Formula  Space group  Case  Method  Volume [Å^3/atom]
PdIrGeSi  Pm, monoclinic  +1.2% biaxial strain in the (100) plane  MACE-MPA-0 (machine-learned potential)  15.6
Ga$_{3}$P$_{2}$As  P3m1, trigonal  -  DFT-PBE  21.8
In$_{2}$B$_{5}$P$_{2}$Sb$_{5}$  Cm, monoclinic  -  PET-OMat-S (machine-learned potential)  19.6
ordered W$_{0.75}$Mo$_{0.25}$S$_{2}$  P-6m2, hexagonal  +1.2% biaxial strain in the (0001) plane  PBE+D3(BJ)  17.7
rhodium iridium oxide RhIrO$_{4}$  Cmmm, orthorhombic  +0.8% uniaxial strain along [001]  MACE-MPA-0 (machine-learned potential)  11.1
strontium manganese oxide Sr$_{4}$Mn$_{2}$O$_{7}$  Cmce, orthorhombic  -  PBE+U  14.7
Heusler Ru$_{2}$MnSi  -  -  PET-OMat-S (machine-learned potential)  12.9
lead zinc sulfide PbZnS$_{2}$  Cm, monoclinic  +1.5% biaxial strain in the (010) plane  DFT-PBEsol  24.7